- bare tungsten(110) versus amorphous SiO$_{2}$, OH coverage 4.1 nm⁻², initial uptake of (cyclopentadienyl)tris(dimethylamido)hafnium after the inhibitor thiophene (100 Pa; a full layer wherever it stays), precursor partial pressure 10 Pa: transition-state theory on rev-vdW-DF2//r2SCAN+rVV10 (no better than guessing on published processes) (remark: this method missed its lab check on sticking probabilities; first steps on ideal surfaces, not a film's selectivity; one patch of a glass that a learned potential made; the slab has a lower form; this approach missed its lab check on selectivity; uptake on W(110) is rough) log10 of the W(110)/SiO$_{2}$ uptake rate ratio at 150 °C -13.1, log10 of the W(110)/SiO$_{2}$ uptake rate ratio at 250 °C -12.7, log10 of the W(110)/SiO$_{2}$ uptake rate ratio at 350 °C -12.4